| Crystal | System | Functional | Remark | Result |
|---|---|---|---|---|
| nitrogen-vacancy–hydrogen complex near the interface of Al2O3-capped Al0.25Ga0.75N(0001) | Al2O3/Al0.25Ga0.75N interface 1, gallium-polar (0001) orientation of the Al0.25Ga0.75N, 1.5 Å into the Al0.25Ga0.75N | HSE06 hybrid DFT | one site in one model; one charge is only metastable; includes a wider rearrangement of the stack; its depth differs with its charge; this method missed its lab check | transition level above valence band of Al0.25Ga0.75N (0/-1) 3.83 eV; transition level above valence band of Al0.25Ga0.75N (0/-2) 3.74 eV |
| an N vacancy with added Cl near the interface of Si3N4 on the polar faces of Al0.25Ga0.75N | 1.2 Å into the amorphous Si3N4 from interface 1, the metal face, (0001), of Al0.25Ga0.75N against Si3N4 | HISS | one site in one model; a metastable level in HSE06; the same calculation in HSE06 missed its lab check | transition level above valence band of Al0.25Ga0.75N (+2/+1) 3.92 eV |
| V_Al near the SiO2/Al0.25Ga0.75N interface on the polar faces of Al0.25Ga0.75N | d = 5.9 Å from interface 1 on the Al0.25Ga0.75N side, metal-polar Al0.25Ga0.75N (0001) contacting SiO2, 4×N coordination | r2SCAN meta-GGA | one site in one model; the defect moves or rebonds away from this site; not converged with the cell's size; an unsure charge correction; a broken-symmetry spin state; the same calculation in HSE06 missed its lab check | transition level above valence band of Al0.25Ga0.75N (+3/0) 0.27 eV |